1. monoclinic YCuS2 (yttrium copper sulfide) in P2/m, #10: DFT-r2SCAN Y phonon band center 150 cm⁻¹, Cu phonon band center 108 cm⁻¹, S phonon band center 248 cm⁻¹
2. ZnS in P3m1: DFT-r2SCAN Zn phonon band center 152 cm⁻¹, S phonon band center 275 cm⁻¹
3. orthorhombic Ti4GaC2 (titanium gallium carbide) in Cmcm, #63: DFT-r2SCAN Ti phonon band center 267 cm⁻¹, Ga phonon band center 181 cm⁻¹, C phonon band center 552 cm⁻¹
4. triclinic ZnGaAlTeSe3 in P1, #1: r2SCAN+rVV10 Zn phonon band center 142 cm⁻¹, Ga phonon band center 174 cm⁻¹, Al phonon band center 306 cm⁻¹, Te phonon band center 115 cm⁻¹, Se phonon band center 150 cm⁻¹
5. orthorhombic K3P11 (potassium phosphide) in Pbcn, #60: r2SCAN+rVV10 K phonon band center 104 cm⁻¹, P phonon band center 282 cm⁻¹
6. orthorhombic BaBAsS4 in Pnma, #62: r2SCAN+rVV10 Ba phonon band center 81 cm⁻¹, B phonon band center 645 cm⁻¹, As phonon band center 164 cm⁻¹, S phonon band center 241 cm⁻¹
7. tetragonal NaPrO2 (sodium praseodymium oxide) in I4_1/amd, #141: DFT-r2SCAN Na phonon band center 181 cm⁻¹, Pr phonon band center 146 cm⁻¹, O phonon band center 339 cm⁻¹
8. CdSnSb2 in I-42d: r2SCAN+rVV10 mean phonon frequency 114 cm⁻¹, Debye characteristic temperature from the first moment of the phonon spectrum 219 K, widest phononic band gap 10 cm⁻¹, vibrational zero-point energy 21.3 meV atom⁻¹, constant-volume specific heat (Cv, 298 K) 0.204 J g⁻¹ K⁻¹
9. Cu3Au-type Ni3Sn: DFT-r2SCAN Ni phonon band center 184 cm⁻¹, Sn phonon band center 157 cm⁻¹
10. hexagonal W3MoSe4S4 in P-6m2, #187: r2SCAN+rVV10 W phonon band center 171 cm⁻¹, Mo phonon band center 244 cm⁻¹, Se phonon band center 201 cm⁻¹, S phonon band center 329 cm⁻¹
11. half-Heusler yttrium palladium bismuthide: DFT-r2SCAN mean phonon frequency 117 cm⁻¹, Debye characteristic temperature from the first moment of the phonon spectrum 224 K, widest phononic band gap 16 cm⁻¹, vibrational zero-point energy 21.7 meV atom⁻¹, constant-volume specific heat (Cv, 298 K) 0.180 J g⁻¹ K⁻¹
12. CsAsF4 in P21: DFT-r2SCAN Cs phonon band center 57 cm⁻¹, As phonon band center 221 cm⁻¹, F phonon band center 263 cm⁻¹
13. hexagonal YPtAs (yttrium platinum arsenide) in P6_3/mmc, #194: DFT-r2SCAN Y phonon band center 124 cm⁻¹, Pt phonon band center 91 cm⁻¹, As phonon band center 176 cm⁻¹
14. fct iron platinum: DFT-r2SCAN Fe phonon band center 182 cm⁻¹, Pt phonon band center 120 cm⁻¹
15. monoclinic Sr2Ni2ZrS5 (strontium nickel zirconium sulfide) in C2/m, #12: DFT-r2SCAN Sr phonon band center 108 cm⁻¹, Ni phonon band center 155 cm⁻¹, Zr phonon band center 128 cm⁻¹, S phonon band center 239 cm⁻¹
16. tetragonal Gd2BiO2 (gadolinium bismuth oxide) in I4/mmm, #139: DFT-r2SCAN Gd phonon band center 129 cm⁻¹, Bi phonon band center 64 cm⁻¹, O phonon band center 419 cm⁻¹
17. orthorhombic Na2CuAs (sodium copper arsenide) in Cmcm, #63: DFT-r2SCAN Na phonon band center 148 cm⁻¹, Cu phonon band center 136 cm⁻¹, As phonon band center 146 cm⁻¹
18. anti-Ruddlesden–Popper Ca4Bi2O: r2SCAN+rVV10 Ca phonon band center 172 cm⁻¹, Bi phonon band center 76 cm⁻¹, O phonon band center 290 cm⁻¹
19. Rb2AgF5 in P4/mmm: DFT-r2SCAN Rb phonon band center 68 cm⁻¹, Ag phonon band center 201 cm⁻¹, F phonon band center 230 cm⁻¹
20. monoclinic SrTeO3·H2O in P2_1/c, #14: r2SCAN+rVV10 Sr phonon band center 138 cm⁻¹, H phonon band center 1675 cm⁻¹, Te phonon band center 183 cm⁻¹, O phonon band center 391 cm⁻¹
21. rhombohedral In2(CN2)3 in R-3c, #167: DFT-r2SCAN In phonon band center 153 cm⁻¹, C phonon band center 866 cm⁻¹, N phonon band center 593 cm⁻¹
22. tetragonal AgHg2BSe4 in I-4, #82: r2SCAN+rVV10 Ag phonon band center 80 cm⁻¹, Hg phonon band center 55 cm⁻¹, B phonon band center 504 cm⁻¹, Se phonon band center 159 cm⁻¹
23. triclinic C12H22N2O2S2 in P-1, #2: r2SCAN+rVV10 C phonon band center 814 cm⁻¹, H phonon band center 1677 cm⁻¹, O phonon band center 480 cm⁻¹, N phonon band center 793 cm⁻¹, S phonon band center 270 cm⁻¹
24. tetragonal CaAu2F8 (calcium gold fluoride) in P4/mcc, #124: DFT-r2SCAN Ca phonon band center 219 cm⁻¹, Au phonon band center 145 cm⁻¹, F phonon band center 312 cm⁻¹